Calculated properties

Crystal  Space group  Functional  Remark  Lowest zone-center optical phonon frequency (negative if imaginary) [1/cm]
Fe3GaZn2  P4/mmm  LDA  doubtful: it relaxed to a cell whose proportions differ from the given one's by over 8%  148.2